reaction HCOOH* → HCO* + OH* on Ru(0001) precovered with 1.3 (EtCp) per nm², 1.59 nm² cell
functional: rev-vdW-DF2
remark: this method missed its lab check on clean surfaces' barriers
activation barrier from the adsorbed reactant: 0.18 eV

the reaction RuF5* → RuF4* + F* on Al-terminated RuAl(100)
functional: r2SCAN+rVV10//rev-vdW-DF2
remark: the same calculation in rev-vdW-DF2 missed its lab check; it probably has a faster way to split
activation barrier from the adsorbed reactant: 0.72 eV
energy of the transition state relative to the gas-phase reactant: -8.49 eV